Q: What does mBEEF give for Y5Se5S2 in C2/m?
A: The N(E) within ~0.4 eV of EF is 0.171 states/eV per atom.